According to r2SCAN-D4//ωB97X-D3(BJ), the gas-phase dissociative ionization e⁻ + Si(vinyl)Cl → Si(vinyl) + Cl⁺ + 2 e⁻ (remark: not checked against measurements) has a thermodynamic energy threshold E_thr at 0 K of 17.46 eV.
According to B2GP-PLYP-D3(BJ)//ωB97X-D3(BJ), the gas-phase dissociative electron attachment e⁻ + CH3C≡CH → C2H⁻ + CH3 (parent molecule: propyne) (remark: not checked against measurements) has a thermodynamic energy threshold E_thr at 0 K of 2.45 eV.
According to CCSD(T)//ωB97X-D3(BJ), the Ir(CO)3 + Br⁻ channel of DEA to gaseous IrBr(CO)3 (remark: not checked against measurements) has a thermodynamic energy threshold E_thr at 0 K of 0.28 eV.
According to r2SCAN-D4//ωB97X-D3(BJ), the gas-phase dissociative ionization e⁻ + SiI(OMe) → Si(OMe)⁺ + I + 2 e⁻ (remark: not checked against measurements) has a thermodynamic energy threshold E_thr at 0 K of 9.54 eV.